Simulation summary

Compound  Space group  Case  Theory  Remark  Result
hydroxylated hexagonal La2O3(0001) (10.0 OH/nm²)  -  Si atom (in C3H9Si; bonded to 3 C, and to O of the surface) of reacted SiMe3Cl (split into C3H9Si (on O) and Cl (on La)), adsorbate coverage of 0.83 per nm²  r²SCAN on r²SCAN+rVV10 geometries  one of several forms of this termination; the surface is metastable, as it has a lower form; other products may be lower; a little less sure, as it converged slowly  Bader charge on core-ionised Si, counting the hole's positive charge 2.26 e; number of electrons gained by the adsorbate on core-hole formation from Bader analysis, which overestimates the charge transfer 0.27
HfO2  Pca21  Ta on Hf's site next to Y on Hf's site, charge +1, spin 1/2, about C1 symmetry, nucleus: Y with 8 O at 2.18 to 3.04 Å, part of the defect, 2.37 Å from the atom with the most spin  HSE  the electron may be partly the host's own  Voronoi atomic spin population ρ -0.002 electrons; Nd↑ − Nd↓ in the atom's PAW sphere -0.003 electrons